DFT (r2SCAN) run on Ag (space group Fm-3m), Zr migration by the vacancy mechanism, path: the lowest for long-range travel, on Ag's site, paired with a vacancy of Ag finished: migration barrier = 0.65 eV
PBEsol on r2SCAN geometries run on dimolybdenum nitride (Mo2N) (space group I4_1/amd), Mn_i diffusion (remark: not checked against measurements; the host's order may not be its lowest; the perfect host can distort, which makes this less sure; a lower, rearranged form of the interstitial may be missing; a lower path may be missing) finished: migration barrier in all three dimensions = 0.40 eV, solution energy at the highest saddle point, relative to bulk Mn = 4.44 eV
DFT (r2SCAN) run on Al vacancy on the Al/Ni-terminated (211) surface of CsCl-type NiAl, ideal, unreconstructed surface (remark: this method missed its lab check on pure metals' adatoms) finished: activation energy for migration along [01-1] = 1.31 eV, diffusion activation energy Q = E_f + E_m along [01-1], stoichiometric crystal at 300 °C = 1.98 eV
DFT (r2SCAN) run on adsorbed La atom on the La termination of C15 Al2La(331), most stable termination, unreconstructed (remark: this method missed its lab check on pure metals' adatoms; its lowest form is La on Al's site plus Al adatom; uses lower magnetic states in which it wasn't relaxed; this ideal face wouldn't be stable in equilibrium) finished: activation energy for migration along [-110] = 0.86 eV, diffusion activation energy Q = E_f + E_m along [-110], stoichiometric crystal at 300 °C = 1.13 eV, energy of the saddle point for diffusion in the [-110] direction with respect to the unreconstructed defect = 0.85 eV